First-principles data

| Crystal | System | Theory | Remark | Shortest distance from the molecule's Cl to the surface's Ni [Å] | Shortest distance from the molecule's Hf to the surface's Si [Å] | Height of the precursor's Hf above the undisturbed layer's top heavy atom [Å] | Net Bader charge of the adsorbed molecule [e] |
|---|---|---|---|---|---|---|---|
| NiSi(010) without adsorbates, in the Pnma convention that takes b as the shortest axis | HfCl4 adsorbed on a full inhibitor layer of (dimethylamino)trimethylsilane (bound by SiMe3(NMe2) → SiC5H14N* + ½ H2; 0.9 per nm²), 1.13 nm² cell | r2SCAN+rVV10 | the slab has a lower form | 2.33 | 2.84 | -2.1 | -0.33 |